We ran r2SCAN+rVV10 on orthorhombic K2GeAs2 [Ibam, No. 72] and found that its coherence fraction κC/(κP + κC) at 300 K in vdW-corrected r2SCAN is 7 %, its r2SCAN+vdW average phonon linewidth-to-frequency ratio at 300 K is 3.0 %, its phonon mean-free-path at a normalised accumulated thermal conductivity of 0.5 at 300 K (Peierls–Boltzmann equation, r²SCAN) is 17.4 nm, its isotopically pure average lattice thermal conductivity at 300 K (r2SCAN, BTE) is 1.50 W/m·K, its fractional four-phonon contribution to the inverse lifetime of heat-carrying phonons at 300 K from Boltzmann transport theory at the r2SCAN level is 13 % and its highest principal lattice thermal conductivity (LTC) at 300 K from an r2SCAN phonon BTE calculation is 2.50 W/m·K.